Q: What does RPBE//r²SCAN+rVV10 give for the reaction Mo(PhEt)2 → C16H19Mo* + H* (by C-H scission; Mo(PhEt)2 = bis(ethylbenzene)molybdenum) on clean Cu(111) (1.48 nm² cell) (remark: r2SCAN+rVV10 missed its lab check on barriers; a structure isn't fully relaxed; the path was followed in a higher electronic state; the saddle may be that of another motion)?
A: The apparent barrier (transition state vs. separated reactants) is 2.24 eV.

Task: estimate the transition-state theory on rev-vdW-DF2//r²SCAN+rVV10 result for the reaction [C8H17S]* + Mo(CO)6 → [C8H17S]Mo(CO)5* + CO at a full inhibitor layer of 1-octanethiol (bound by OctSH → C8H17S* + ½ H2; 5.6 per nm²) on pristine TiN(100) (1.78 nm² cell, gas at 10 Pa) (remark: not checked against measurements; from a constrained structure, not a true saddle; the final products' energy is unknown; with estimated vibrations).
Answer: log10 of the net rate per site in s⁻¹ at 150 °C, for this reaction in the absence of competing ones -115.6, log10 of the net rate per site in s⁻¹ at 250 °C, for this reaction in the absence of competing ones -93.9 and log10 of the net rate per site in s⁻¹ at 350 °C, for this reaction in the absence of competing ones -79.1

Task: estimate the ωB97M-V//r²SCAN+rVV10 result for the reaction Ru(dmbd)(CO)3 → Ru(dmbd)(CO)2* + CO (Ru(dmbd)(CO)3 = tricarbonyl(2,3-dimethylbutadiene)ruthenium) on a-HfO2 with an OH site density of 6.7 sites/nm² (1.19 nm² cell) (remark: not checked against measurements; one patch of a glass that a learned potential made).
Answer: net reaction energy with reactants and products at infinite separation and the surface annealed 0.00 eV

Task: estimate the rev-vdW-DF2//r²SCAN+rVV10 result for the reaction [C8H17O3P]H* + Ru(EtCp)2 → [C8H17O3P]Ru(EtCp)* + EtCpH (Ru(EtCp)2 = bis(ethylcyclopentadienyl)ruthenium) at a full inhibitor layer of octylphosphonic acid (bound by OctPO3H2 + OH* → PC8H18O3* + H2O; 4.1 per nm²), less one molecule per cell, on amorphous SiO2 with 4.1 OH per nm² (1.45 nm² cell) (remark: not checked against measurements; one patch of a glass that a learned potential made; the reference layer relaxed to a lower form; the slab has a lower form).
Answer: energy change of reaction from isolated reactants to adsorbed products 1.91 eV

Q: What does transition-state theory on r²SCAN+rVV10 give for the reaction Ru(EtCp)2 → C14H17Ru* + H* (by C-H scission; Ru(EtCp)2 = bis(ethylcyclopentadienyl)ruthenium) at a full inhibitor layer of benzenethiol (bound by PhSH → C6H5S* + ½ H2; 1.9 per nm²) on clean Ru(0001) (1.57 nm² cell, gas at 10 Pa) (remark: not checked against measurements; assumes that the H is carried off; the inhibitors move aside, over an unknown barrier; with estimated vibrations)?
A: The log10 of the net rate per site in s⁻¹ at 150 °C, for this reaction in the absence of competing ones is -2.9, the log10 of the net rate per site in s⁻¹ at 250 °C, for this reaction in the absence of competing ones is -2.7 and the log10 of the net rate per site in s⁻¹ at 350 °C, for this reaction in the absence of competing ones is -2.5.

Task: estimate the RPBE//r²SCAN+rVV10 result for the reaction C8H10N* + H2O → PhNMe2 + OH* at a full inhibitor layer of N,N-dimethylaniline (bound by PhNMe2 → C8H10N* + ½ H2; 2.0 per nm²) on clean W(110) (1.48 nm² cell) (remark: r2SCAN+rVV10 missed its lab check on layers' densities and losses; a higher saddle may lie on the way; a lower path may exist).
Answer: energy barrier with respect to the adsorbed state 1.83 eV and apparent barrier (transition state vs. separated reactants) 1.85 eV

Q: What does transition-state theory on HSE06-D3(BJ)//r²SCAN+rVV10 give for the reaction Zr(NMe2)4 → Zr(NMe2)4* (between the inhibitors; Zr(NMe2)4 = tetrakis(dimethylamido)zirconium) at a full inhibitor layer of butanethiol (bound by BuSH + OH* → C4H9S* + H2O; 3.0 per nm²), less one molecule per cell, on hydroxylated monoclinic ZrO2(-111), with 4.5 bridging OH per nm² (1.33 nm² cell, gas at 10 Pa) (remark: not checked against measurements; a lower path may exist; from a constrained structure, not a true saddle; the product can fall back, so it assumes a further step that takes 1 s; the top may be a constrained point on the way into the layer; with estimated vibrations)?
A: The log10 of the net rate per site in s⁻¹ at 150 °C, for this reaction in the absence of competing ones is 1.9, the log10 of the net rate per site in s⁻¹ at 250 °C, for this reaction in the absence of competing ones is -2.5 and the log10 of the net rate per site in s⁻¹ at 350 °C, for this reaction in the absence of competing ones is -5.5.

Q: What does transition-state theory on rev-vdW-DF2//r²SCAN+rVV10 give for the reaction MoF6 → MoF5* + F* at a full inhibitor layer of butanal (bound by butanal → C4H7O* + ½ H2; 5.9 per nm²), less one molecule per cell, on clean Mo(110) (1.54 nm² cell, gas at 10 Pa) (remark: not checked against measurements; from a constrained structure, not a true saddle; other bonds change too; the adsorbed precursor is ionized, so this holds only at about one per cell; the inhibitors move aside, over an unknown barrier; the product can fall back, so it assumes a further step that takes 1 s; the top may be a constrained point on the way into the layer; with estimated vibrations)?
A: The log10 of the net rate per site in s⁻¹ at 250 °C, for this reaction in the absence of competing ones is 0.7, the log10 of the net rate per site in s⁻¹ at 400 °C, for this reaction in the absence of competing ones is -1.3 and the log10 of the net rate per site in s⁻¹ at 550 °C, for this reaction in the absence of competing ones is -3.3.

Q: What does transition-state theory on rev-vdW-DF2//r²SCAN+rVV10 give for the reaction N-H* + MoO2Cl2 → N-MoO2Cl* + HCl on θ-TaN(0001) with every next-layer N site taken by NH (0.89 nm² cell, gas at 10 Pa) (remark: this method missed its lab check on sticking probabilities; a structure isn't fully relaxed; crowded by its periodic images; its electronic state is in doubt; the adsorbed molecule is an ion; with estimated vibrations)?
A: The log10 of the net rate per site in s⁻¹ at 150 °C, for this reaction in the absence of competing ones is -4.4, the log10 of the net rate per site in s⁻¹ at 250 °C, for this reaction in the absence of competing ones is -3.6, the log10 of the net rate per site in s⁻¹ at 350 °C, for this reaction in the absence of competing ones is -3.1 and the log10 of the net rate per site in s⁻¹ at 450 °C, for this reaction in the absence of competing ones is -2.7.

Q: What does ωB97M-V//r²SCAN+rVV10 give for tricarbonyl(trimethylenemethane)ruthenium adsorbed on β-Si3N4(0001) with Cl and NH coverages of 6.0 and 6.0 nm⁻² (1.50 nm² cell) (remark: not checked against measurements)?
A: The adsorption energy of the intact molecule, negative when bound is -0.41 eV.